Computed values

At the revTPSS level, AgTaO3 [R-3c] (+1.5% uniaxial strain along [0001], other dimensions held) shows a hole eff. mass (directional harmonic avg.) of 1.619 m_0, a strain energy of 1.818 meV per atom and an axial stress under uniaxial loading (tensile positive) of 3.909 GPa.